Computed values

the vapor-phase ligand metathesis of TaF5 with Si2H6 giving TaHF4 and SiH3SiH2F was studied in transition-state theory with Eckart tunneling on PBE0-D3(BJ)//ωB97X-D3(BJ) (remark: not checked against measurements), where its base-10 logarithm of the limiting high-pressure rate constant k_∞ in cm³ molecule⁻¹ s⁻¹ at 100 °C equals -24.0, its base-10 logarithm of the limiting high-pressure rate constant k_∞ in cm³ molecule⁻¹ s⁻¹ at 200 °C equals -21.9, its base-10 logarithm of the limiting high-pressure rate constant k_∞ in cm³ molecule⁻¹ s⁻¹ at 300 °C equals -20.5 and its base-10 logarithm of the limiting high-pressure rate constant k_∞ in cm³ molecule⁻¹ s⁻¹ at 400 °C equals -19.5.
CCHCHCHO* + O* -> CCHCHCO* + OH* on W (110) was studied in harmonic transition-state theory on r2SCAN+rVV10//rev-vdW-DF2 (remark: the same calculation in rev-vdW-DF2 missed its lab check on barriers), where its lg(k_f/s⁻¹) at 200 °C, site-normalised, unit coverages equals -3.7, its lg(k_f/s⁻¹) at 300 °C, site-normalised, unit coverages equals -0.8, its lg(k_f/s⁻¹) at 400 °C, site-normalised, unit coverages equals 1.3 and its log10 of the reverse rate constant in s⁻¹ at 300 °C, per site at unit coverages equals 4.1.